Simulation summary

## Cl-terminated Si(001)-(2×1), band of the Ge-Cl stretch of Cl bonded to Ge (one mode per cell) at the reacting site before the step H(g) + Cl* → HCl(g) (at a surface Ge atom next to Ge), cell area 2.4 nm²
r2SCAN+rVV10 results
remark: not checked against measurements; this method's intensities are noisy on Si and Ge, and weak ones by twofold or more
infrared intensity per cell for polarization perpendicular to the surface: 8.8 km/mol

## (101) face of α-cristobalite SiO2 bearing 2.4 –OSi(CH3)3 and 2.4 –OH groups per square nanometer, band of the rock of CH3 bonded to Si (mixed with the antisymmetric Si-C stretch of CH3 bonded to Si; skeletal bend at Si bonded to three C and O; the 2nd highest in wavenumber of 3 such; 8 modes per cell), cell area 1.6 nm²
rev-vdW-DF2 results
remark: not checked against measurements; one of several forms of this termination
infrared intensity per cell for polarization perpendicular to the surface: 7.4 km/mol

## bare (0001) facet of β-phase Si3N4, band of the twist of CH2 bonded to C and N (mixed with the wag of CH2 bonded to C and N; the higher in wavenumber of 2 such; 3 modes per cell) at the reacting site after the step Hf(NEtMe)4 → Hf(NEtMe)3* + NEtMe*, cell area 1.5 nm²
PBEsol results
remark: not checked against measurements; the product may have lower forms
infrared intensity per cell for polarization perpendicular to the surface: 1.0 km/mol

## hydroxylated m-HfO2(-111) surface (OH coverage: 2.3 nm⁻² terminal, 2.3 nm⁻² bridging), band of the antisymmetric deformation of CH3 bonded to C (2 modes per cell) at the reacting site after the step OH* + EtSH → SEt* + H2O, cell area 1.3 nm²
PBEsol results
remark: not checked against measurements; the product may have lower forms
infrared intensity per cell for polarization perpendicular to the surface: 6.7 km/mol

## Ge(100)-(2×1), with one OH and one H on each dimer, and every OH on the same side of the row, band of the Mo-Cl stretch of Cl bonded to Mo (mixed with the skeletal bend at Mo bonded to Cl and three O; one mode per cell) at the reacting site after the step O-H* + MoO2Cl2 → O-MoO2Cl* + HCl, 1.3 nm² cell
PBEsol results
remark: not checked against measurements; the product may have lower forms; rough, from few k-points
sum of the two in-plane components of the infrared intensity per cell: 89 km/mol

## clean GaN(0001)-2×2 with Ga adatoms, band of the wag of H bonded to two Ga (mixed with the bend of GaH bonded to three N; one mode per cell) at the reacting site after the step H2(g) → H* + H* (at an adatom and the nearest rest atom (bare Ga and bare Ga)), 1.0 nm² cell
r2SCAN+rVV10 results
remark: not checked against measurements; the product may have lower forms; less sure, as it couples to atoms that were held
infrared intensity per cell for polarization perpendicular to the surface: 0.0 km/mol

## adsorbate-free α-Al2O3(0001), band of the antisymmetric Si-C stretch of CH3 bonded to Si (mixed with the rock of CH3 bonded to Si; one mode per cell) at the reacting site after the step SiMe3(NMe2) → SiMe3* + NMe2*, cell area 1.4 nm²
PBEsol results
remark: not checked against measurements; the product may have lower forms
infrared intensity per cell for polarization perpendicular to the surface: 18 km/mol

## zinc-blende ZnS(110) with 1 ML of H2S (one per surface Zn), one-third dissociated into SH and H, band of the S-H stretch of SH2 bonded to Zn (the 2nd highest in wavenumber of 6 such; 3 modes per cell), cell area 1.2 nm²
r2SCAN+rVV10 results
remark: not checked against measurements
infrared intensity per cell for polarization perpendicular to the surface: 16 km/mol

## otherwise hydrogen-passivated Si0.25Ge0.75(001)-2×1 surface, band of the antisymmetric Si-H stretch of SiH3 bonded to Si (4 modes per cell) at the reacting site after the step Si2H6(g) → SiH3* + SiH3* (at the two atoms of one dimer (bare Si and bare Si)), cell area 2.5 nm²
r2SCAN+rVV10 results
remark: not checked against measurements; this method's intensities are noisy on Si and Ge, and weak ones by twofold or more; the product may have lower forms
infrared intensity per cell for polarization perpendicular to the surface: 21 km/mol

## bare ruthenium (0001) substrate, band of the bend of CH bonded to two C and Ru (the 6th highest in wavenumber of 7 such; 2 modes per cell) at the reacting site after the step aniline → NHPh* + H* (aniline dissociates at a bond to H), cell area 1.0 nm²
rev-vdW-DF2 results
remark: not checked against measurements; the product may have lower forms
infrared intensity per cell for polarization perpendicular to the surface: 0.1 km/mol

## clean Si0.75Ge0.25(001)-2×1, band of the bend of SiH bonded to Ge and two Si (2 modes per cell) at the reacting site after the step Si2H6(g) → Si2H5* + H* (at the two atoms of one dimer (bare Si and bare Si)), 2.4 nm² cell
PBEsol results
remark: not checked against measurements; the product may have lower forms; rough, from few k-points
sum of the two in-plane components of the infrared intensity per cell: 580 km/mol

## NH2/H-terminated AlN(10-10) (one NH2 on each surface Al, one H on each surface N), band of the scissor of NH2 bonded to Al (one mode per cell) at the reacting site after the step N-H* + Hf(NEtMe)4 → N-Hf(NEtMe)3* + HNEtMe, cell area 0.9 nm²
PBEsol results
remark: not checked against measurements; the product may have lower forms
infrared intensity per cell for polarization perpendicular to the surface: 5.2 km/mol

## bilayer-stepped 4H-SiC(0001) surface covered with adsorbed hydrogen, band of the bend of CH bonded to three Si (2 modes per cell) at the reacting site before the step H* + H* → H2(g) (at an atom of a step's edge and the lower terrace's nearest (C-H and Si-H); with very narrow terraces), cell area 2.6 nm²
r2SCAN+rVV10 results
remark: not checked against measurements
infrared intensity per cell for polarization perpendicular to the surface: 12 km/mol

## hydroxylated monoclinic ZrO2(-111) (bridging OH density 4.5 nm⁻²), band of the rock of CH3 bonded to Si (mixed with the antisymmetric Si-C stretch of CH3 bonded to Si; the 2nd highest in wavenumber of 3 such; 2 modes per cell) at the reacting site after the step O-H* + SiMe3(NMe2) → O-SiMe3* + HNMe2, cell area 1.3 nm²
PBEsol results
remark: not checked against measurements; the product may have lower forms; rough, from few k-points
sum of the two in-plane components of the infrared intensity per cell: 120 km/mol